DFT results

crystal; space group; system; functional; remark; result
carbon; Fd-3m; native C interstitial adjacent to substitutional Sn, charge +1, Cs symmetry, local vibrational mode: the 2nd highest of 4 found about its light atoms; r2SCAN meta-GGA; the defect has a further local mode, which wasn't calculated; "kinetic energy distribution (KED) fraction for the C atom in the defect 0.50; fraction of the mode's kinetic energy on one C atom 1.37 Å from the defect C atom 0.19; fraction of the mode's kinetic energy on one C atom 1.31 Å from the defect C atom 0.18; fraction of the mode's kinetic energy on one C atom 1.34 Å from the defect C atom 0.11; displacement angle θ relative to ⟨111⟩ (defect C) 11 deg"
tetragonal strontium titanate; I4/mcm; H interstitial defect, charge +1, C1 but nearly C2v symmetry, local vibrational mode: the highest of 2, mainly a stretch of O-H; r2SCAN meta-GGA; the perfect host has unstable modes in r2SCAN; "kinetic energy distribution (KED) fraction for the H atom in the defect 0.94; fractional contribution to the kinetic energy of the mode from one oxygen atom located 0.97 Å from the defect hydrogen 0.06; angle between the c axis and the displacement of the defect H atom 88 deg"
zinc-blende aluminum arsenide; F-43m; H interstitial defect adjacent to C at the As position, charge 0, C3v symmetry, local vibrational mode: the 6th highest of 9, mostly of atoms other than the defect's H and C, 2-fold degenerate, in a phonon gap; r2SCAN meta-GGA; -; kinetic energy distribution (KED) fraction for the H atom in the defect 0.03
wurtzite AlN; P63mc; C on N's site, charge +4, Cs symmetry, local vibrational mode: the only one, mainly a stretch of N-C; r2SCAN meta-GGA; -; "kinetic energy distribution (KED) fraction for the C atom in the defect 0.56; fractional contribution to the kinetic energy of the mode from one nitrogen atom located 1.29 Å from the defect carbon 0.44; angle between the c axis and the displacement of the defect C atom 31 deg"
zinc-blende GaP; F-43m; vacancy of Ga next to interstitial H, charge -2, C3v symmetry, local vibrational mode: the 2nd highest of 3, a bend or wag of H across its bond to P, 2-fold degenerate; r2SCAN meta-GGA; -; "kinetic energy distribution (KED) fraction for the H atom in the defect 0.91; kinetic energy distribution (KED) fraction for one phosphorus atom 1.42 Å from the defect's hydrogen 0.07"
zinc-blende ZnSe; -; H interstitial defect adjacent to a vacant Se site, charge -1, C2v symmetry, local vibrational mode: the 3rd highest of 3, a bend or wag of H across its bonds to Zn and Zn; r2SCAN meta-GGA; the cell may be too small; "kinetic energy distribution (KED) fraction for the H atom in the defect 0.99; displacement angle θ relative to ⟨110⟩ (defect H) 0 deg"
α-quartz germanium dioxide; P3121; P at the Ge position adjacent to Hf at the Ge position, charge +1, C1 symmetry, local vibrational mode: the 6th highest of 9, in a phonon gap; r2SCAN meta-GGA; -; "kinetic energy distribution (KED) fraction for the more strongly contributing of 2 O atoms located 1.55 Å from the defect P 0.29; kinetic energy distribution (KED) fraction for the P atom in the defect 0.26; KE(O)/KE(mode) for O at 1.55 Å from defect P (lower ratio of 2 such atoms) 0.20; fractional contribution to the kinetic energy of the mode from one oxygen atom located 1.53 Å from the defect phosphorus 0.06; fractional contribution of a nearby germanium atom to the kinetic energy of the mode (greater of 2 such contributions) 0.06; fractional contribution to the kinetic energy of the mode from one oxygen atom located 1.52 Å from the defect phosphorus 0.05"
alpha-germanium; -; substitutional P adjacent to substitutional B, at the measured lattice, charge 0, C3v symmetry, local vibrational mode: the 4th highest of 4; r2SCAN meta-GGA; -; "2nd highest kinetic energy distribution (KED) fraction among the 3 germanium atoms 2.18 Å from the defect's boron 0.03; mode KE fraction on one Ge at 2.18 Å from defect B (3rd highest of 3 values) 0.03; displacement angle θ relative to ⟨111⟩ (defect P) 0 deg"
cubic scandium oxide; -; H interstitial defect adjacent to a vacant Sc site, charge 0, C1 symmetry, local vibrational mode: the 2nd highest of 4, a bend or wag of H across its bond to O; r2SCAN meta-GGA; -; "kinetic energy distribution (KED) fraction for the H atom in the defect 0.94; fractional contribution to the kinetic energy of the mode from one oxygen atom located 0.98 Å from the defect hydrogen 0.04; displacement angle θ relative to ⟨110⟩ (defect H) 4 deg"
wurtzite gallium nitride; P63mc; P at the N position adjacent to B at the Ga position, charge 0, Cs symmetry, local vibrational mode: the 7th highest of 7, mostly of atoms other than the defect's B, in a phonon gap; r2SCAN meta-GGA; -; "kinetic energy distribution (KED) fraction for the more strongly contributing of 2 N atoms located 1.64 Å from the defect B 0.02; KE(N)/KE(mode) for N at 1.64 Å from defect B (lower ratio of 2 such atoms) 0.02"
zinc-blende SiGe; F-43m; interstitial O next to interstitial O, an ordered alloy, charge 0, Cs symmetry, local vibrational mode: the highest of 7, mainly a stretch of Si-O; r2SCAN meta-GGA; -; "kinetic energy distribution (KED) fraction for one of the two O atoms in the defect 0.70; kinetic energy distribution (KED) fraction for one silicon atom 1.61 Å from the defect's oxygen 0.27; tilt of the oscillation direction away from ⟨111⟩ for one of the two O atoms of the defect complex 20 deg"
3C-silicon carbide; F-43m; antisite C on the Si sublattice adjacent to B at the Si position, 3C polytype, charge 0, Cs symmetry, local vibrational mode: the highest of 6, mostly of atoms other than the defect's C and B, in a phonon gap; r2SCAN meta-GGA; -; "fractional contribution of a nearby carbon atom to the kinetic energy of the mode (greater of 2 such contributions) 0.11; E_kin(atom)/E_kin(mode) for C at 1.68 Å from the defect's C (higher ratio of 2 such atoms) 0.09; fraction of the mode's kinetic energy on a nearby C atom (smaller contribution of 2 such atoms) 0.08; fraction of the mode's kinetic energy on one C atom 1.58 Å from the defect C atom 0.07; fraction of the mode's kinetic energy on a C atom 1.68 Å from the defect C (smaller fraction of 2 such atoms) 0.06; kinetic energy fraction of the mode localised on the largest contributor of the 3 C neighbours at 1.65 Å from the defect B 0.06"